r2SCAN meta-GGA run on Zr₃C₂ (No. 167), neutral C self-interstitial, 30-atom supercell, C-rich conditions finished: formation enthalpy = -1.8 eV
PW91 run on ordered Si₀.₅Sn₀.₅ (No. 160), neutral Si-site vacancy (next to 1 Si and 3 Sn), 32-atom supercell, Si-rich conditions (remark: doubtful: it includes the strain energy of another functional's geometry) finished: formation enthalpy = 1.4 eV
DFT (PBE) run on CaLiSb (No. 129), neutral Li-site vacancy, +1% biaxial strain in the (001) plane of the ordered structure, 24-atom supercell, referenced to the pure elements (remark: doubtful: it includes the strain energy of another functional's geometry) finished: formation enthalpy = 1.4 eV
DFT (PBEsol) run on MnS (No. 166), neutral S-site vacancy, 28-atom supercell, Mn-rich conditions finished: formation enthalpy = 2.0 eV